When a bilayer of GaSe-type GaInS2 (S-In-Ga-S from the bottom) on SnSe2 midway between AbC AbbA and AbC BccB stacking (sites lettered from the bottom, anions in capitals, strained to a common lattice) is calculated with HSE06-D3(BJ) on r²SCAN+rVV10 geometries (remark: not checked against measurements; sensitive to the layer spacing, which this method didn't relax), the energy relative to AbC AbbA stacking is 25.43 meV per unit cell.
When a bilayer of GaSe-type Ga2SSe (S-Ga-Ga-Se from the bottom) on ZrS2 with its upper layer shifted 5/6 of the cell's long diagonal from AbC CaaC stacking (sites lettered from the bottom, anions in capitals, strained to a common lattice, AbC AbbA is at 1/3) is calculated with r²SCAN+rVV10 (remark: not checked against measurements), the energy relative to AbC AbbA stacking is 48.30 meV per unit cell, the interlayer distance between facing atomic planes is 3.441 Å and the electrostatic potential step Δφ across the slab (vacuum above minus below) is 305.8 mV.